{"formula": "ferroelectric Pca2_1 Hf0.5Zr0.5O2(001) film sandwiched between W(110) electrodes under short-circuit conditions", "case": "8 cation planes thick, ordered alloy, bcc W strained to fit the film, abrupt single-domain model, polarization counted from cubic fluorite, with Nb in place of all the outermost cations and 1/2 O added for each outermost cation at its top interface, at the bottom electrode", "xc": "r2SCAN+rVV10", "remark": "this method missed its lab check; includes any change in the interface's bonding", "n-type Schottky barrier for P away from the electrode relative to P toward it [eV]": -0.37, "n-type Schottky barrier shift for P away from the electrode relative to P toward it, rescaled to a thick ferroelectric layer [eV]": -0.35, "effective screening length λ_eff [Å]": -0.028}
{"formula": "shorted BaTiO3-based FeCAP (P4mm phase, (001) orientation) with Pt(001) electrodes", "case": "17 cation planes thick, ending in TiO2, fcc Pt strained to fit the film, abrupt single-domain model", "xc": "spin-polarized r2SCAN+rVV10 on geometries relaxed without spin", "remark": "the same calculation in r2SCAN+rVV10 missed its lab check; carriers spilled into the film in r2SCAN+rVV10, so barriers and fields reflect a pinned band edge, not the interface; includes any change in the interface's bonding", "n-type Schottky barrier for P away from the electrode relative to P toward it [eV]": 0.60}
{"formula": "short-circuited SrRuO3/KNbO3/SrRuO3 (001) capacitor with a tetragonal P4mm film and RuO2-terminated electrodes", "case": "monodomain ferroelectric of 17 cation planes with KO terminations, cubic-perovskite-type SrRuO3 epitaxially strained to it, atomically sharp interfaces", "xc": "spin-polarized r2SCAN+rVV10 on geometries relaxed without spin", "remark": "the same calculation in r2SCAN+rVV10 missed its lab check; sensitive to spin; includes any change in the interface's bonding", "n-type Schottky barrier for P away from the electrode relative to P toward it [eV]": 0.83}
{"formula": "a shorted capacitor of polar (Pca21) Hf0.5Zr0.5O2 (001) on Ti-ended TiN(111) and under W(110)", "case": "8 cation planes thick, ordered alloy, rock-salt TiN and bcc W strained to fit the film, abrupt single-domain model, polarization counted from cubic fluorite, at the bottom electrode", "xc": "PBEsol with a finer k-mesh on r2SCAN+rVV10 geometries", "remark": "the same calculation in r2SCAN+rVV10 missed its lab check; includes any change in the interface's bonding", "n-type Schottky barrier for P away from the electrode relative to P toward it [eV]": 0.53}
{"formula": "wurtzite AlN(0001) slab between two RuAl(110) contacts held at equal potential", "case": "8-cation-plane slab, RuAl in the CsCl structure epitaxially strained to the slab, atomically abrupt contacts, no domain walls", "xc": "RPBE on r2SCAN+rVV10 geometries", "remark": "the same calculation in r2SCAN+rVV10 missed its lab check; the electrode is strained by up to 6.2%; an electrode reconstructed; includes any change in the interface's bonding", "n-type Schottky barrier for P away from the electrode relative to P toward it [eV]": -0.31}
{"formula": "ferroelectric Pca2_1 Hf0.5Zr0.5O2(001) film sandwiched between Mo(110) electrodes under short-circuit conditions", "case": "8 cation planes thick, ordered alloy, bcc Mo strained to fit the film, abrupt single-domain model, polarization counted from cubic fluorite, with La in place of all the outermost cations and 1/2 O removed for each outermost cation at its top interface, at the top electrode", "xc": "RPBE on r2SCAN+rVV10 geometries", "remark": "the same calculation in r2SCAN+rVV10 missed its lab check; includes any change in the interface's bonding", "n-type Schottky barrier for P away from the electrode relative to P toward it [eV]": 0.70}
{"formula": "short-circuited Ru(0001)/wurtzite AlN(0001)/Ru(0001) capacitor", "case": "6 cation planes thick, hcp Ru strained to fit the film, abrupt single-domain model", "xc": "PBEsol with a finer k-mesh on r2SCAN+rVV10 geometries", "remark": "the same calculation in r2SCAN+rVV10 missed its lab check; the film is so thin that its interfaces distort its middle; sensitive to the k-mesh; includes any change in the interface's bonding", "n-type Schottky barrier for P away from the electrode relative to P toward it [eV]": -0.13}
{"formula": "wurtzite-type AlN(0001) capacitor with Co-terminated CoSi2(001) electrodes at zero bias", "case": "8-cation-layer film, CaF2-type CoSi2 strained to the film lattice, abrupt monodomain model", "xc": "LDA on r2SCAN+rVV10 geometries", "remark": "the same calculation in r2SCAN+rVV10 missed its lab check; an electrode reconstructed; includes any change in the interface's bonding", "n-type Schottky barrier for P away from the electrode relative to P toward it [eV]": 1.29}
{"formula": "ferroelectric Pca2_1 Hf0.5Zr0.5O2(111) film sandwiched between Ru(0001) electrodes under short-circuit conditions", "case": "6 cation planes thick, ordered alloy, hcp Ru strained to fit the film, abrupt single-domain model, polarization counted from cubic fluorite, with Y in place of all the outermost cations and 1/2 O removed for each outermost cation at its top interface, at the top electrode", "xc": "PBEsol on r2SCAN+rVV10 geometries", "remark": "the same calculation in r2SCAN+rVV10 missed its lab check; includes any change in the interface's bonding", "n-type Schottky barrier for P away from the electrode relative to P toward it [eV]": 0.45}
{"formula": "wurtzite-type Ga0.67Sc0.33N(0001) capacitor with N-terminated TaN(111) electrodes at zero bias", "case": "8 cation layers thick, ordered alloy with minority cations in zigzag chains, rock-salt TaN strained to match the film, abrupt interfaces, single domain", "xc": "LDA on r2SCAN+rVV10 geometries", "remark": "the same calculation in r2SCAN+rVV10 missed its lab check; the electrode is strained by up to 6.5%; an electrode reconstructed; includes any change in the interface's bonding", "n-type Schottky barrier for P away from the electrode relative to P toward it [eV]": 0.32}
{"formula": "(0001)-oriented wurtzite-type GaN between W-terminated WN(0001) electrodes at zero bias", "case": "8 cation planes thick, NiAs-type WN strained to fit the film, single domain", "xc": "PBEsol on r2SCAN+rVV10 geometries", "remark": "the same calculation in r2SCAN+rVV10 missed its lab check; an interface reacted; carriers spilled into the film in r2SCAN+rVV10, so barriers and fields reflect a pinned band edge, not the interface; includes any change in the interface's bonding", "n-type Schottky barrier for P away from the electrode relative to P toward it [eV]": -0.52}